Q: What does MACE-MPA-0 (machine-learned potential) give for In4HfSn2O12 [P1]?
A: The atomic volume is 12.6 A^3/atom.

Q: What does PBEsol give for B₂CV₆ [R-3]?
A: The atomic volume is 10.9 A^3/atom.

Task: estimate the PET-OMat-S (machine-learned potential) result for FeSi-type AlPt.
Answer: atomic volume 14.8 A^3/atom

Task: estimate the PBEsol result for RhMnBaP₂ [F222].
Answer: atomic volume 18.5 A^3/atom

Task: estimate the vdW-DF3-opt1 result for P₂Te₃ [C2/m].
Answer: atomic volume 25.5 A^3/atom

Task: estimate the r²SCAN result for VWO₄ [Pmn2₁].
Answer: atomic volume 10.6 A^3/atom

Task: estimate the SevenNet-l3i5+D3(BJ) (machine-learned potential) result for Sc₂Sr₂O₅ [C2/m].
Answer: atomic volume 14.7 A^3/atom

Q: What does PET-MAD-S 1.6 (machine-learned potential) give for Pb₂BeMgAs₄ [I-4]?
A: The atomic volume is 26.2 A^3/atom.

Q: What does rev-vdW-DF2 give for bismuth disulfide [C2/m]?
A: The atomic volume is 23.9 A^3/atom.

Task: estimate the rev-vdW-DF2 result for MoOBr₄ [P1].
Answer: atomic volume 25.7 A^3/atom

Task: estimate the MACE-MPA-0 (machine-learned potential) result for AuHf₄GeN₂ [P-6m2].
Answer: atomic volume 15.6 A^3/atom

Q: What does PET-MAD-S 1.6+D3(BJ) (machine-learned potential) give for Al2InGaSe2S2 [Cm]?
A: The atomic volume is 24.6 A^3/atom.

Q: What does PET-OMAD-S (machine-learned potential) give for Sn₂Al₂La₃ [Immm]?
A: The atomic volume is 28.1 A^3/atom.

Task: estimate the PBEsol result for Pt6GaAl [P4/mmm].
Answer: atomic volume 14.6 A^3/atom

Q: What does PET-OMAD-S (machine-learned potential) give for RbCdBiBrCl5 [P1]?
A: The atomic volume is 33.6 A^3/atom.

Task: estimate the r²SCAN result for Y₃Sb₂Te [P-3m1].
Answer: atomic volume 29.8 A^3/atom

Q: What does OFR2 give for BeZn3Se4 [P-43m]?
A: The atomic volume is 21.0 A^3/atom.

Q: What does PBEsol give for In₂Pd₂ZnAu [Cm]?
A: The atomic volume is 16.8 A^3/atom.

Task: estimate the SevenNet-0 (machine-learned potential) result for Bi₈Mg₄CaBa₃ [I4mm].
Answer: atomic volume 34.5 A^3/atom

Task: estimate the HSE06+D3 result for SnZrS₄ [Pmc2₁].
Answer: atomic volume 23.7 A^3/atom

Q: What does PBEsol give for AlCs₂H₃F₂ [Amm2]?
A: The atomic volume is 19.8 A^3/atom.

Task: estimate the HSE06 result for RbNaHg2Br6 [R-3].
Answer: atomic volume 38.0 A^3/atom

Q: What does PBEsol give for Pb3Se2Te [P-3m1]?
A: The atomic volume is 30.0 A^3/atom.

Task: estimate the PET-OMat-S (machine-learned potential) result for BaFe2H6 [P6/mmm].
Answer: atomic volume 10.3 A^3/atom